[r²SCAN] rock-salt NaCl in Fm-3m, #225, +1.5% isotropic strain within the (110) plane: electron effective mass m* = 0.41 m_e